compound, space group, case, theory, remark, result, lab value
Ni3Sb2, Ibam, -, AM05, -, average DOS within approximately ±0.2 eV of the Fermi level 0.479 states/eV per atom, -
Pt2Mo-type VNi2, Immm, +1.5% shear strain between [010] and [100], r2SCAN+rVV10, -, average DOS within approximately ±0.2 eV of the Fermi level 0.807 states/eV per atom; Fermi-surface average of vF 3.659 10⁵ m/s; total energy per atom referenced to zero strain 1.152 meV/atom; τ 2.233 GPa, -
rock-salt GaP, Fm-3m, -, hybrid DFT (HSE06), -, average DOS within approximately ±0.2 eV of the Fermi level 0.453 states/eV per atom; Fermi-surface average of vF 8.786 10⁵ m/s, -
Ru4Mo3, I4/mmm, with the lattice vectors of W4Mo3, DFT (PBEsol), doubtful, average DOS within approximately ±0.2 eV of the Fermi level 1.247 states/eV per atom, -
Ir3B2, Imma, -, DFT (LDA), -, average DOS within approximately ±0.2 eV of the Fermi level 0.356 states/eV per atom, -
phi-AgIn2, I4/mcm, +1.5% uniaxial strain along [110], DFT (r2SCAN), -, average DOS within approximately ±0.2 eV of the Fermi level 0.381 states/eV per atom, -
D019 Ni3In, -, +1.5% isotropic strain within the (0001) plane, hybrid DFT (HSE06), -, average DOS within approximately ±0.2 eV of the Fermi level 0.354 states/eV per atom; spin polarisation near the Fermi level -29.67 %; maximum site-projected spin moment 0.647 μ_B, -
V5Ru3, P4/mmm, +2.25% biaxial strain in the (001) plane, vdW-DF3-opt2, -, average DOS within approximately ±0.2 eV of the Fermi level 1.168 states/eV per atom, -
Ta5Al2C3, R-3m, with the lattice vectors of Ta5Ga2C3, DFT (r2SCAN), -, average DOS within approximately ±0.2 eV of the Fermi level 0.200 states/eV per atom, -
PtAgF6, R-3, at 8 GPa, DFT (r2SCAN), -, average DOS within approximately ±0.2 eV of the Fermi level 0.936 states/eV per atom, -
Ru3Pt5, Cmmm, -, DFT (LDA), -, average DOS within approximately ±0.2 eV of the Fermi level 1.366 states/eV per atom, -
Fe3Pb2, R-3m, -, DFT (PBEsol), -, average DOS within approximately ±0.2 eV of the Fermi level 0.607 states/eV per atom; spin polarisation near the Fermi level -0.96 %; maximum site-projected spin moment 2.217 μ_B, -
TiPt7, P-6m2, -, r2SCAN+rVV10, -, average DOS within approximately ±0.2 eV of the Fermi level 1.131 states/eV per atom, -
Nb6MnMg, Pm-3, -, hybrid DFT (HSE06), doubtful, average DOS within approximately ±0.2 eV of the Fermi level 0.480 states/eV per atom, -
CoGe, F-43m, -, DFT (LDA), -, average DOS within approximately ±0.2 eV of the Fermi level 0.651 states/eV per atom; Fermi-surface average of vF 4.869 10⁵ m/s, -
V2CrSi6, C222, -, DFT (LDA), -, average DOS within approximately ±0.2 eV of the Fermi level 0.579 states/eV per atom, -
BaMgCu5P2, P4/mmm, -, hybrid DFT (HSE06), doubtful, average DOS within approximately ±0.2 eV of the Fermi level 0.164 states/eV per atom, -
CoNi4, I4/mmm, on the lattice of RhNi4, HSE12s, -, average DOS within approximately ±0.2 eV of the Fermi level 0.366 states/eV per atom; spin polarisation near the Fermi level -47.65 %; maximum site-projected spin moment 2.308 μ_B, -
Ca3Ag4In2, C2/m, -2.4% uniaxial deformation along [100], DFT (r2SCAN), -, "average DOS within approximately ±0.2 eV of the Fermi level 0.502 states/eV per atom; total energy per atom referenced to zero strain 1.848 meV/atom; σ (uniaxial, tension positive) -1.034 GPa", -
AgAl2S4, P-42m, -, r2SCAN+D3(BJ)-ATM, -, average DOS within approximately ±0.2 eV of the Fermi level 0.587 states/eV per atom, -
Zn6NAsBi2, Fm-3m, -, hybrid DFT (HSE06), -, average DOS within approximately ±0.2 eV of the Fermi level 0.212 states/eV per atom, -
B20 MnSi, -, -, AM05, -, average DOS within approximately ±0.2 eV of the Fermi level 0.735 states/eV per atom; spin polarisation near the Fermi level -31.70 %; maximum site-projected spin moment 0.932 μ_B, "ordered moment = 0.4 μB (cubic B20, for Mn, helimagnetic ordered state)"
FeB-type TiSi, Pnma, +2.25% [001]/[010] shear strain, TM, -, average DOS within approximately ±0.2 eV of the Fermi level 0.296 states/eV per atom, -
Mn3N, P6322, -, rMS-RPBEl, -, average DOS within approximately ±0.2 eV of the Fermi level 0.526 states/eV per atom; spin polarisation near the Fermi level 9.73 %; maximum site-projected spin moment 2.982 μ_B, -